Calculated properties

- Si27C18O45H54 supercell representing low-k OSG (SiCOH) with 2 terminal methyls per 3 Si, reaction Si-CH3 + H2S → Si-SH + CH4 of one molecule with one Si-CH3 bond, on average for 3 bonds taken as representative: r2SCAN on r2SCAN+rVV10 geometries (remark: barely checked against measurements; the glass is a bond-switching model; probably about 0.2 eV too low, to judge by coupled cluster on molecules) transition state energy E_TS (referenced to the free gas and pristine glass) 2.53 eV, barrier height from the molecule's lowest-energy configuration adjacent to the bond 2.54 eV
- surface of dried amorphous SiO2, with exposed Si atoms under strain and 1.4 free OH per square nanometre, C atom (bonded to 2 H, C and N; one of 2 alike) of intact adsorbed SiMe3(NEt2), surface coverage 0.69 nm⁻²: r2SCAN ΔSCF on r2SCAN+rVV10 geometries (remark: its lab check passed, but had no case like this; one small patch, and a learned potential made the glass; the surface is metastable, as it has a lower form) C 1s BE (vs. E_vac of the adsorbate-free surface, one-point calibration to experiment) 291.82 eV
- gaseous Ga(OEt): PBE0-D3(BJ) dipole moment 0.75 D, orbital energy of the HOMO -7.10 eV, calculated ε_LUMO − ε_HOMO 6.11 eV, ZPE correction to the electronic energy 181.5 kJ/mol, standard molar entropy at 298 K 323 J/(mol K), harmonic vibrational frequency of the most intense IR band 1186 cm-1
- loss of OH from gas-phase NiF(OH)⁺ to form NiF⁺: ωB97M-V//ωB97X-D3(BJ) (remark: not checked against measurements) energy of dissociation at 0 K 2.20 eV
- Si(111) with every atop Si site capped by one H atom, ordered monolayer of the alkene C8H8 (Si-H* + R-CH=CH2 → Si-CH2CH2R*, R = phenyl), 3.91 molecules per square nanometre, with 2 in the computational cell: rev-vdW-DF2 (remark: this kind of calculation missed its lab check; such tilts were far too large) average tilt of the tails away from the perpendicular to the surface 20.5 °
- (0001) surface of β-Si3N4 with 6.0 OH and 6.0 NH groups per square nanometre, tricarbonyl(cycloheptatriene)molybdenum adsorbed, supercell area 1.50 nm², p_gas = 10 Pa: transition-state theory on HSE06-D3(BJ)//r2SCAN+rVV10 (remark: not checked against measurements; the slab has a lower form) log10 θ_eq of the intact molecule at 250 °C, neglecting reactions -7.1
- free-standing (111) slab of polar orthorhombic (Pca21) HfO2 with 5 cation layers, unpassivated film, in-plane lattice biaxially strained by +1.5%, c is the polar axis: r2SCAN+rVV10 (remark: not checked against measurements; the k-mesh can miss a band edge) electron affinity of the P+ face measured from the bulk E_C 1.56 eV, bulk-based EA of the negatively polarized surface 3.38 eV
- Σ61 (954)[-111] symmetric tilt grain boundary in bcc W: r²SCAN (remark: not checked against measurements) work of separation per unit area 5.67 J/m2
- clean Cu(111), reaction SiMe3(NHSiMe3) → SiMe3* + NHSiMe3* (SiMe3(NHSiMe3) = hexamethyldisilazane), A = 0.88 nm² per cell: r2SCAN+rVV10 (remark: not checked against measurements) reaction energy with the products still adsorbed, referenced to the separated reactants -0.60 eV
- monoclinic ZrO2 [P21/c], Pt on Zr's site, in its lowest form at each charge: r²SCAN (remark: not checked against measurements) lowest principal elastic dipole moment at charge 0 (positive sign: defect expands the lattice) -9.6 eV, intermediate principal elastic dipole component, charge 0 (sign convention: positive = expansive) 0.0 eV, maximum eigenvalue of the elastic dipole tensor P_ij for q = 0 (positive = expansive) 5.1 eV
- Mo(110)-(2×1)-O (0.5 ML, threefold hollow sites) after adsorption of 14.3 Cl atoms/nm², reaction Cl(g) → Cl(surface), surface area of 1.12 nm² per cell: RPBE//r2SCAN+rVV10 (remark: r2SCAN+rVV10 missed its lab check; a rebuilt layer, which a real surface needn't reach) average reaction energy from zero to this coverage -2.41 eV
- InGaZnO4 (IGZO) [P2/m, #10], vacancy-lithium pair (V_In–Li_Zn), ordered cation sublattice, most stable configuration taken separately for each charge state: r²SCAN (remark: the pair may not be bound; not checked against measurements) relaxation volume at charge -3, Fermi level at the top of the valence band -2.8 Å3, relaxation volume for q = -3, E_F at the CBM -12.3 Å3
- Ti-substituted Pca2₁ Hf0.5Zr0.5O2, 12.5% of cation sites, stress-free cell, one SQS of composition Hf14Zr14Ti4O64, uniform +P to -P reversal, polar ↔ spacer layers: r²SCAN (remark: the same calculation in r2SCAN+rVV10 missed its lab check; another path to the same state is lower; real films switch at far lower fields) intrinsic E_c from the steepest slope of the path (forward) 7.0 MV/cm, intrinsic E_c from the steepest slope of the path (backward) 11.0 MV/cm
- gas-phase dissociation GaH3(thf)⁺ → GaH3 + THF⁺, thf: tetrahydrofuran: ωB97M-V//ωB97X-D3(BJ) (remark: not checked against measurements) energy of dissociation at 0 K 1.24 eV
- the gas-phase dissociation Zn(iBu) → Zn + iBu: PBE0-D3(BJ)//ωB97X-D3(BJ) (remark: not checked against measurements) bond cleavage energy at 0 K 0.56 eV
- amorphous Ga2O3 (a-Ga2O3), Ga atom (bonded to 4 O; 3.76 Å from the defect) at interstitial H (charge +1; as a hydroxyl; nearest metals Ga at 2.4 Å, Ga at 2.6 Å, Ga at 2.6 Å, Ga at 3.1 Å and Ga at 3.4 Å): LAK on r2SCAN geometries (remark: such values missed their lab check; a learned potential made the glass; includes a lasting rearrangement of the glass) C_Q (e²qQ/h) of ⁷¹Ga 37.3 MHz
- clean Cu(111) compared with amorphous HfO2 with an OH density of 6.7 nm⁻², initial uptake of HfI4 after the inhibitor bis(dimethylamino)dimethylsilane (100 Pa; a layer with a one-molecule gap in each cell wherever it stays), 10 Pa precursor partial pressure: transition-state theory on rev-vdW-DF2//r2SCAN+rVV10 (no better than guessing on published processes) (remark: this method missed its lab check on sticking probabilities; first steps on ideal surfaces, not a film's selectivity; one patch of a glass that a learned potential made; this approach missed its lab check on selectivity; uptake on Cu(111) may be too high; uptake on HfO2 is rough) decadic logarithm of the uptake rate ratio r(Cu(111))/r(HfO2) at 150 °C 0.0, decadic logarithm of the uptake rate ratio r(Cu(111))/r(HfO2) at 250 °C 0.0, decadic logarithm of the uptake rate ratio r(Cu(111))/r(HfO2) at 350 °C -0.6
- antiferrodistortive strontium titanate, titanium vacancy, charge -3, spin 1/2, about C1 symmetry, nucleus: Sr with 12 O at 2.60 to 3.05 Å, 3.05 Å from the atom with the most spin, mean of 2 alike: DD-PBE0 on HSE06 geometries (remark: this charge is never the stable one; some of the distortion may be the host's own) ⁸⁷Sr quadrupolar coupling constant C_Q 18.5 MHz, atomic spin population (Voronoi partitioning) 0.000 electrons
- gas-phase ion-pair formation e⁻ + CHF2CF2CH2F → CH2FCF2⁻ (as loosely held pieces) + CHF2⁺ + e⁻, parent molecule: 1,1,2,2,3-pentafluoropropane: PBE0-D3(BJ)//ωB97X-D3(BJ) (remark: not checked against measurements) E_th (thermochemical, 0 K) 10.47 eV
- reaction Al(CH3CH(CH2)CH3)3F* → Al(CH3CH(CH2)CH3)2F* + CH3CH(CH2)CH3* on Al-terminated γ-TiAl(110): rev-vdW-DF2 (remark: this method puts whole depositions too far uphill) ΔE of reaction with adsorbates at infinite separation -0.16 eV
- Mo(NH2)F5* → Mo(NH)F5* + H* on the Mo/N-terminated β-Mo2N(001) surface: rev-vdW-DF2 (remark: this method missed its lab check) intrinsic activation energy of the surface step, from the adsorbed reactant 1.20 eV
- one Ir adatom on free-standing monolayer 1H-MoS2 with one Mo replaced by Nb, adsorption site, 81-atom periodic sheet: r2SCAN+rVV10 E_HOMO − E_vac (atom side) -5.63 eV, E_LUMO vs. vacuum level on the side with the atom -4.93 eV
- Co native oxide surface model: wurtzite CoO(0001), 5.7 OH/nm², all bridging, HfCl4 adsorbed on a full inhibitor layer of acetylacetone (enol) (bound by Hacac + OH* → C5H7O2* + H2O; 2.8 per nm²), supercell area 1.40 nm², p_gas = 10 Pa: transition-state theory on HSE06-D3(BJ)//r2SCAN+rVV10 (remark: not checked against measurements; with estimated vibrations) log10 θ_eq of the intact molecule at 250 °C, neglecting reactions 0.0
- amorphous indium zinc oxide with an atomic In:Zn ratio of 1:3, In atom (bonded to 5 O; 3.67 Å from the defect) at an O vacancy (charge 0; the missing O was bonded to 1 In and 3 Zn; nearest metals In at 1.7 Å, Zn at 1.8 Å, Zn at 1.9 Å, Zn at 2.3 Å and Zn at 3.4 Å): r²SCAN (remark: such values missed their lab check, which had only other elements; a learned potential made the glass) ¹¹⁵In quadrupolar coupling constant C_Q 304 MHz, electric field gradient asymmetry parameter 0.15
- an isolated pair of neutral P and Tc atoms, lowest electronic state found: scalar-relativistic r2SCAN highest occupied molecular orbital (HOMO) energy at r = 1.8 Å -3.87 eV, highest occupied molecular orbital (HOMO) energy at r = 2 Å -4.14 eV
- bulk tetragonal (P42/nmc) Hf0.5Zr0.5O2: r2SCAN on r2SCAN+rVV10 geometries (remark: not checked against measurements) ΔE vs. bulk monoclinic (P21/c) 114.1 meV per cation
- Al (aluminum) [Fm-3m, #225], Si-F complex (substitutional Si and off-center substitutional F on two Al sites), 2.59 Å pair in a 108-site cell, parent sites 2.82 Å apart, no host atom common to both first shells, F–Al coordination number 2: r²SCAN d_min(F-Al) 1.85 Å, distance of the fluorine atom from its nominal lattice position 1.42 Å
- MnP-type NiSi(010) with one Ni adatom per surface cell, A = 114 Å² per surface cell: r²SCAN mean Ni–Ni bond distance between adsorbed atoms and the substrate 2.56 Å, mean Si-Ni nearest-neighbour distance for bonds between added atoms and the substrate 2.29 Å
- gaseous AsHF2, name: difluoroarsine: ωB97X-D3(BJ) harm. freq. (mode 1/6, ascending) 267 cm-1, harm. freq. (mode 2/6, ascending) 689 cm-1, harm. freq. (mode 3/6, ascending) 714 cm-1, harm. freq. (mode 4/6, ascending) 832 cm-1, harm. freq. (mode 5/6, ascending) 867 cm-1, harm. freq. (mode 6/6, ascending) 2192 cm-1
- non-crystalline TiO2 with 4.1 surface OH groups per square nanometer, reaction Ru(tmm)(CO)3 → Ru(tmm)(CO)2* + CO (Ru(tmm)(CO)3 = tricarbonyl(trimethylenemethane)ruthenium) at a full inhibitor layer of acetylacetone (enol) (bound by Hacac + OH* → C5H7O2* + H2O; 2.0 per nm²), supercell area 1.46 nm², p_gas = 10 Pa: transition-state theory on ωB97M-V//r2SCAN+rVV10 (remark: not checked against measurements; an unconfirmed saddle; one patch of a glass that a learned potential made; with estimated vibrations) log10 of the net turnover frequency in s⁻¹ at 150 °C, neglecting competing reactions -14.4, log10 of the net turnover frequency in s⁻¹ at 250 °C, neglecting competing reactions -11.9, log10 of the net turnover frequency in s⁻¹ at 350 °C, neglecting competing reactions -10.1
- amorphous In2O3, O atom (bonded to 4 In; 3.53 Å from the defect) at interstitial H (charge -1; as H on metal; nearest metals In at 1.8 Å, In at 2.2 Å, In at 2.8 Å, In at 3.4 Å and In at 3.5 Å): HSE06 on r2SCAN geometries (remark: such values missed their lab check; a learned potential made the glass; usually not the lowest form at this charge) ¹⁷O quadrupolar coupling constant C_Q 3.13 MHz
- gaseous Ga(NCO)2⁺, singlet, cation of: bis(isocyanato)gallium: ωB97X-D3(BJ) ZPE correction 0.746 eV, lowest harmonic frequency 21 cm-1, highest harmonic frequency ω_max 2418 cm-1